Simulation summary

At the optB88-vdW level, CsHg (space group Pm-3m) (remark: doubtful) shows an energy relative to the P-1 structure of 22.49 meV/atom.